r2SCAN meta-GGA run on EuScAs (I4/mmm) finished: R(450 nm) = 39 %, R(550 nm) = 31 %, R(633 nm) = 31 %, R(650 nm) = 31 %
r2SCAN meta-GGA run on Au5Bi2Si2 (P-1, no. 2) finished: R(450 nm) = 59 %, R(550 nm) = 63 %, R(633 nm) = 65 %, R(650 nm) = 66 %
r2SCAN meta-GGA run on LaPd3Zn2 (P6/mmm, no. 191) finished: R(450 nm) = 58 %, R(550 nm) = 55 %, R(633 nm) = 58 %, R(650 nm) = 59 %
r2SCAN meta-GGA run on CaCoSi3 (I4mm, no. 107) finished: R(450 nm) = 51 %, R(550 nm) = 51 %, R(633 nm) = 54 %, R(650 nm) = 55 %
r2SCAN meta-GGA run on Pd8GaAl2 (Immm) finished: R(450 nm) = 59 %, R(550 nm) = 62 %, R(633 nm) = 62 %, R(650 nm) = 63 %
r2SCAN meta-GGA run on Ca2GaSi3 (Fmmm, no. 69) finished: R(450 nm) = 36 %, R(550 nm) = 24 %, R(633 nm) = 44 %, R(650 nm) = 49 %
r2SCAN meta-GGA run on CaCu2Ge2 (P4/nmm) finished: R(450 nm) = 30 %, R(550 nm) = 57 %, R(633 nm) = 71 %, R(650 nm) = 72 %
r2SCAN meta-GGA run on GaS2Sc6Te3 (C2/m, no. 12) finished: R(450 nm) = 31 %, R(550 nm) = 34 %, R(633 nm) = 42 %, R(650 nm) = 43 %